DFT results

* Ba₃Cu₆Ga₅ intermetallic (space group Immm, No. 71): r²SCAN formation energy -0.22 eV/atom
* AgPb₅Br₁₂ (silver lead bromide) (space group C2/m, No. 12): r2SCAN+rVV10 Ag–Br nearest-neighbor distance 2.65 Å, Pb–Br nearest-neighbor distance 2.93 Å